[DFT-r2SCAN] SnCoTcHf (space group F-43m): N(EF) including spin-orbit coupling = 0.03 per eV per atom